Simulation summary

With ωB97X-D3(BJ), we obtain for the reactant complex of the gas-phase protolysis MnCp2 + CH3C(O)OH → Mn(CH3C(O)O)Cp + CpH (sextet) (remark: a ground state's spin is unsure) an entropy minus the summed entropies of the isolated reactants, all at 1 bar and 298 K of -150.1 J/(mol K).
With ωB97X-D3(BJ), we obtain for an intermediate of the gas-phase reaction Zr(N(CH3)2)4 + Si(NH2)4 → Zr(N(CH3)2)3(NH2) + Si(NH2)3(N(CH3)2) (singlet, with both the old and the new bonds; second reactant: a molecular model of an amino group; surface modeled: silicon nitride) an entropy minus the summed entropies of the isolated reactants, all at 1 bar and 298 K of -238.9 J/(mol K), a zirconium–nitrogen interatomic distance for the additional bond joining the reactants of 2.43 Å, a Zr–N Mayer BO (additional inter-reactant bond) of 0.37 and a Hirshfeld partial charge summed over the first reactant's atoms of -0.04 e.
With ωB97X-D3(BJ), we obtain for the reactant complex (RC) for the ligand-exchange reaction VCl4 + AlH(CH3)2 → VHCl3 + Al(CH3)2Cl in the gas phase (doublet state) an entropy minus the summed entropies of the isolated reactants, all at 1 bar and 298 K of -149.5 J/(mol K), a Hirshfeld partial charge summed over the first reactant's atoms of 0.22 e and an α minus β electron population on the first reactant's atoms of 1.00.
With ωB97X-D3(BJ), we obtain for an intermediate of the gas-phase ligand exchange TaBr5 + TiCl4 → TaBr4Cl + TiBrCl3 (singlet, with both the old and the new bonds) an entropy minus the summed entropies of the isolated reactants, all at 1 bar and 298 K of -177.2 J/(mol K), a bromine–titanium interatomic distance for the additional bond joining the reactants of 2.68 Å, a Br–Ti Mayer BO (additional inter-reactant bond) of 0.52 and a Hirshfeld partial charge summed over the first reactant's atoms of 0.16 e.
With ωB97X-D3(BJ), we obtain for the exit-channel complex of the gas-phase Ti(CH3)Cl3 + SiH3 → Ti(CH3)Cl2 + SiH3Cl abstraction (doublet state) an entropy minus the summed entropies of the isolated reactants, all at 1 bar and 298 K of -125.8 J/(mol K), a Hirshfeld partial charge summed over the first reactant's atoms of -0.23 e and an α minus β electron population on the first reactant's atoms of 0.99.
With ωB97X-D3(BJ), we obtain for the product complex of the gas-phase ligand exchange TaH2(CH3O)3 + SiH4 → TaH3(CH3O)2 + SiH3OCH3 (singlet) an entropy minus the summed entropies of the isolated reactants, all at 1 bar and 298 K of -146.2 J/(mol K) and a Hirshfeld partial charge summed over the first reactant's atoms of -0.03 e.
With ωB97X-D3(BJ), we obtain for the pre-reactive complex for the oxidative addition reaction RuH2(PF3)3 + CH3CH2I → RuH2(C2H5)I(PF3)3 in the gas phase (total electron spin 0) an entropy minus the summed entropies of the isolated reactants, all at 1 bar and 298 K of -182.9 J/(mol K) and a Hirshfeld partial charge summed over the first reactant's atoms of -0.22 e.
With ωB97X-D3(BJ), we obtain for the reactant complex of the gas-phase abstraction MoO2(acac)2 + CH3 → MoO2(CH3C(O)CHC(CH2)O)(acac) + CH4 (doublet; acac: acetylacetonate) an entropy minus the summed entropies of the isolated reactants, all at 1 bar and 298 K of -99.2 J/(mol K), a Hirshfeld partial charge summed over the first reactant's atoms of 0.00 e and an α minus β electron population on the first reactant's atoms of 0.03.
Calculations on the reactant complex of the gas-phase protolysis TiCpCl3 + HCOOH → Ti(HCOO)Cl3 + CpH (total electron spin 0) with ωB97X-D3(BJ) yield an entropy minus the summed entropies of the isolated reactants, all at 1 bar and 298 K of -162.2 J/(mol K) and a Hirshfeld partial charge summed over the first reactant's atoms of 0.02 e.
With ωB97X-D3(BJ), we obtain for the pre-reactive complex for the oxidative addition reaction RuH2(PF3)3 + SiH2Cl2 → RuH3(SiHCl2)(PF3)3 in the gas phase (total electron spin 0) an entropy minus the summed entropies of the isolated reactants, all at 1 bar and 298 K of -180.0 J/(mol K), a ruthenium–chlorine interatomic distance for the additional bond joining the reactants of 2.53 Å, a Ru–Cl Mayer BO (additional inter-reactant bond) of 0.42 and a Hirshfeld partial charge summed over the first reactant's atoms of -0.10 e.
With ωB97X-D3(BJ), we obtain for the reactant complex of the gas-phase ligand exchange RhHCl2 + BH3 → RhH2Cl + BH2Cl (triplet) an entropy minus the summed entropies of the isolated reactants, all at 1 bar and 298 K of -149.9 J/(mol K), a rhodium–boron interatomic distance for the additional bond joining the reactants of 2.01 Å, a Rh–B Mayer BO (additional inter-reactant bond) of 0.65, a rhodium–hydrogen interatomic distance for the additional bond joining the reactants of 1.98 Å, a Rh–H Mayer BO (additional inter-reactant bond) of 0.20 and a hydrogen–boron interatomic distance for the additional bond joining the reactants of 1.35 Å.
Calculations on the reactant complex of the gas-phase protolysis HfF4 + CH3CH(CH3)OH → Hf(CH3CH(CH3)O)F3 + HF (singlet) with ωB97X-D3(BJ) yield an entropy minus the summed entropies of the isolated reactants, all at 1 bar and 298 K of -156.6 J/(mol K) and a Hirshfeld partial charge summed over the first reactant's atoms of -0.27 e.